{"compound": "gaseous NiCl", "system": "name: nickel monochloride", "method": "CCSD(T)//ωB97X-D3(BJ)", "remark": "not checked against measurements; not a one-electron transition, so may not be a spectrum's first strong band", "vertical ionization energy [eV]": 9.24, "vertical electron affinity [eV]": 1.41}
{"compound": "gaseous guan", "system": "name: the neutral radical of the N,N'-diisopropyl-2-dimethylamidoguanidinato ligand", "method": "ωB97X-D3(BJ)", "least positive Hirshfeld charge on one CH3 group [e]": 0.01, "most positive Hirshfeld charge on one CH3 group [e]": 0.07, "Hirshfeld charge on each CH group [e]": 0.04, "least positive Hirshfeld charge on one N atom [e]": -0.15, "most positive Hirshfeld charge on one N atom [e]": -0.14, "Hirshfeld charge on the C atom that bears no H [e]": 0.13}
{"compound": "the gas-phase reaction MoOCl4 + Si(OH)(CH3)(OSiH3)2 → Mo(OSi(CH3)(OSiH3)2)(OH)Cl4", "system": "second reactant: a molecular model of a silanol beside a methyl; surface modeled: a low-k organosilicate", "method": "transition-state theory with Eckart tunneling on ωB97M-V//ωB97X-D3(BJ) (ωB97X-V for some structures)", "remark": "not checked against measurements", "log10 of the reaction probability per collision (100 °C, high-pressure limit)": -20.5, "log10 of the reaction probability per collision (200 °C, high-pressure limit)": -17.8, "log10 of the reaction probability per collision (300 °C, high-pressure limit)": -16.0, "log10 of the reaction probability per collision (400 °C, high-pressure limit)": -14.7}
{"compound": "SiH2I2 adsorbed on Si-terminated ZrSi2(021) (axes c < a < b)", "method": "RPBE//rev-vdW-DF2", "remark": "the same calculation in rev-vdW-DF2 missed its lab check; some starts fell apart, so it may be short-lived", "adsorption energy (negative if bound) [eV]": 0.38, "formation energy (against HI(g), SiH4(g) and H2(g)) [eV]": -0.84}
{"compound": "amorphous Si₃N₄ surface with 4.3 NH₂ nm⁻² and 4.3 NH nm⁻²", "system": "reaction Mo(NMe2)4 → MoC8H24N4* (in which the surface's N-Si bond parts; Mo(NMe2)4 = tetrakis(dimethylamido)molybdenum), surface cell area 1.16 nm²", "method": "optB88-vdW//r2SCAN+rVV10", "remark": "not checked against measurements; a structure isn't fully relaxed; its edge-sharing tetrahedra may be unusually reactive; one patch of a glass that a learned potential made; other bonds change too; the slab has a lower form", "reaction energy (from the separated reactants to the adsorbed products) [eV]": -1.44}
{"compound": "the reaction CH2CC(C)CHCHC* → CH2CCCHCHC* + C* on Ni/Si-terminated NiSi(111)", "method": "optB88-vdW//rev-vdW-DF2", "remark": "not checked against measurements; the surface itself rearranges", "reaction energy (each species adsorbed separately) [eV]": 0.20}
{"compound": "Si₂Cl₆(ads) → SiCl₂SiCl₃(ads) + Cl(ads) on Si-terminated tetragonal MoSi₂(112)", "method": "rev-vdW-DF2", "remark": "the saddle is mainly another motion than the bond's breaking", "Cl-Si distance in the transition state (breaking bond) [Å]": 2.18, "magnitude of the transition state's imaginary frequency (rigid slab) [cm-1]": 38, "net Bader charge on the adsorbate in the transition state [e]": -0.50, "zero-point correction to the forward barrier [eV]": -0.03}
{"compound": "Cu", "space_group": "Fm-3m, No. 225", "system": "Ru_Cu + N_i defect complex, 4.08 Å pair in a 108-site cell, 1 host atom common to both first shells, N–Cu coordination number 6", "method": "RPBE on rescaled r2SCAN geometries", "remark": "not checked against measurements; may not be converged with the k-mesh", "binding energy (positive if they attract) [eV]": 0.026}
{"compound": "Nb", "space_group": "Im-3m, No. 229", "system": "freestanding 0.47-nm-thick (110)-oriented thin film, d = 2 ML, current parallel to [1-1-1], T = 300 K", "method": "RPBE on rescaled r2SCAN geometries", "remark": "not checked against measurements", "ballistic conductance per width (Fermi level shifted by -0.2 eV) [G₀/nm]": 9.43, "ballistic conductance per width (Fermi level shifted by -0.1 eV) [G₀/nm]": 9.91, "ballistic conductance per width (Fermi level shifted by +0.1 eV) [G₀/nm]": 9.63, "ballistic conductance per width (Fermi level shifted by +0.2 eV) [G₀/nm]": 9.57}
{"compound": "amorphous Al2O3 with 7.2 OH per nm²", "system": "reaction O-H* + MoOF4 → O-MoOF3* + HF, 1.11 nm² cell", "method": "r2SCAN+rVV10", "remark": "one patch of a glass that a learned potential made; other bonds change too; the slab has a lower form", "Bader charge of the reacting O atom at the transition state [e]": -1.23, "Bader charge of the reacting H atom at the transition state [e]": 0.67, "Bader charge of the reacting Mo atom at the transition state [e]": 2.98, "Bader charge of the reacting F atom at the transition state [e]": -0.76}
{"compound": "a free-standing (101) film of 12 cation layers cut from polar orthorhombic (Pca21) ZrO2", "system": "polar axis c, with 3 H2O taken up on each face and 1 × (H⁺ taken off on the positive face and H⁺ added on the negative face) per 37 Å² cell", "method": "r2SCAN+rVV10", "remark": "not checked against measurements; sensitive to the arrangement of H; the k-mesh can miss a band edge", "ionisation energy (polarization's positive face) [eV]": 5.53, "ionisation energy (polarization's negative face) [eV]": 5.39, "electron affinity (polarization's positive face) [eV]": 1.34, "electron affinity (polarization's negative face) [eV]": 1.20, "theoretical band gap (counting any surface states) [eV]": 4.19}
{"compound": "hafnium incorporated at one Si lattice site 6.1 Å beneath the CoSi₂(111) surface (Si-terminated)", "method": "rev-vdW-DF2", "remark": "this method missed its lab check on pure metals; the thin clean slab is slightly more stable with its upper planes slid", "substitution energy (Hf taken from solid Hf, Si returned to solid Si) [eV]": 0.36}
{"compound": "one K atom adsorbed on free-standing monolayer graphene with a pentagon-heptagon grain boundary of tilt angle 21.8°", "system": "initial adsorption site, periodic layer of 96 atoms per supercell", "method": "r2SCAN+rVV10", "work function (on the atom's side) [eV]": 3.23}
{"compound": "RuSi", "space_group": "Pm-3m, No. 221", "system": "freestanding 0.76-nm-thick (111)-oriented thin film, conduction along [10-1] at 300 K, 9 layers of atoms, each face ending in silicon", "method": "r²SCAN", "remark": "not checked against measurements", "ballistic conductance per width (Fermi level shifted by -0.2 eV) [G₀/nm]": 7.63, "ballistic conductance per width (Fermi level shifted by -0.1 eV) [G₀/nm]": 6.98, "ballistic conductance per width (Fermi level shifted by +0.1 eV) [G₀/nm]": 6.08, "ballistic conductance per width (Fermi level shifted by +0.2 eV) [G₀/nm]": 4.44}
{"compound": "Al₃Nb", "space_group": "I4/mmm, No. 139", "system": "aluminum self-interstitial (Alᵢ), Al3Ti-type structure", "method": "RPBE + dilute-defect thermodynamics", "remark": "not checked against measurements; a host atom left its site as it relaxed; may not be converged with the cell's size", "effective formation energy at low temperature (stoichiometric crystal) [eV]": 3.51}
{"compound": "amorphous HfAl2O5", "system": "reaction Al-O + NH3 → Al-NH2 + H-O of one molecule with one Al-O bond, at one 1.82 Å bond picked as typical, with the attacked Al bonded to 5 O, and the leaving O to 3 Al at angles of 98° and 132° to the bond, in the product", "method": "r2SCAN+rVV10", "remark": "a learned potential made the glass; other bonds change too; the attacked bond doesn't fully break", "Bader charge of the attacked Al [e]": 2.50, "Bader charge of the leaving O [e]": -1.51, "Bader charge of the molecule's N [e]": -1.48, "Bader charge of the transferred H [e]": 0.64}
{"compound": "fourth transition state in the aqueous cleavage of the Si-O bond of Si(OH)2F-OSi(OH)3 (a cluster model of SiO2) by acid hydrolysis with H3O⁺", "system": "3 further explicit waters, etchant at 1 mol/L, associative path; at this point: Si-O breaks", "method": "B3LYP-D4/C-PCM", "Si-O distance (bond to the leaving group) [Å]": 2.169, "magnitude of the imaginary frequency [cm-1]": 88}
{"compound": "bare TiN(100)", "system": "3-hexyne adsorbed, 1.16 nm² cell", "method": "rev-vdW-DF2//r2SCAN+rVV10", "remark": "not checked against measurements", "molecular adsorption energy (negative if bound) [eV]": -0.75}
{"compound": "I-Si(100) surface (2×1, 1 I on each dimer atom)", "system": "etch step (*Si)2(*SiI)SiI + HI(g) → (*Si)(*SiI)SiI2 + *SiH (HI breaking the Si-Si back bond), cell area 1.18 nm²", "method": "RPBE//r2SCAN+rVV10", "remark": "r2SCAN+rVV10 missed its lab check on barriers; a lower path may exist; includes the strain of a crowded layer", "activation barrier (from the adsorbed state) [eV]": 3.57, "transition-state energy (relative to the separated reactants) [eV]": 3.60, "reverse barrier [eV]": 1.25, "overall barrier (largest rise from any state to a later one) [eV]": 3.60}
{"compound": "amorphous In-Ga-Zn oxide (In:Ga:Zn = 5:1:6)", "system": "O atom (bonded to 2 In and 1 Zn; 2.87 Å from the defect) at an O vacancy holding two H (charge +2; as one H on metal and a hydroxyl; the missing O was bonded to 3 In; nearest metals In at 2.0 Å, In at 2.3 Å, In at 2.6 Å, In at 2.9 Å and In at 3.3 Å)", "method": "LAK on r2SCAN geometries", "remark": "such values missed their lab check; a learned potential made the glass", "quadrupole coupling C_Q of ¹⁷O [MHz]": 4.46}
{"compound": "wurtzite AlN with Mg on 16.7% of the cation sites and Ta on 8.33% of the cation sites", "system": "(0001) film at +2% biaxial strain, one quasi-random Al36Mg8Ta4N48 cell", "method": "r²SCAN", "remark": "not checked against measurements", "longitudinal sound speed along c at open circuit [km/s]": 8.48}
{"compound": "4H-SiC", "space_group": "P6₃mc, No. 186", "system": "carbon–vacancy defect pair (CSi–VSi), 4H polytype, charge -3, spin 1/2, on the hexagonal site of Si and the quasi-cubic site of Si, about Cs symmetry, nucleus: C with 3 Si at 1.77 to 1.78 Å, 3.42 Å from the atom with the most spin, mean of 2 alike", "method": "HSE06", "isotropic ¹³C hyperfine coupling a [MHz]": 8.71, "axial ¹³C hyperfine coupling b (A∥ = a + 2b) [MHz]": 2.92, "net spin on the atom (in its Voronoi cell) [electrons]": 0.029, "net s spin on the atom (in its PAW sphere) [electrons]": 0.002, "net p spin on the atom (in its PAW sphere) [electrons]": 0.015}
{"compound": "RuO/Ru(10-15)", "method": "rev-vdW-DF2", "remark": "this method missed its lab check", "formation energy (against Ru(s), H2O(g) and H2(g)) [eV]": -0.33}
{"compound": "aqueous oxidation of the Si-H bond of SiH(SiH3)2-H (a cluster model of silicon) by H2O2 with H3O⁺", "system": "3 more explicit waters, c(etchant) = 1 mol/L, etchant preassembled, oxidation in one step", "method": "ωB97M-V/SMD//B3LYP-D4", "remark": "this method missed its lab check; probably too high, as this functional overestimates saddles with a long O-O bond", "Gibbs energy barrier at 25 °C (largest rise from the reactants or any minimum reached first) [kJ/mol]": 144.6, "log10 of the Eyring rate per bond in s⁻¹ (25 °C, 1 mol/L of preassociated etchant)": -12.5}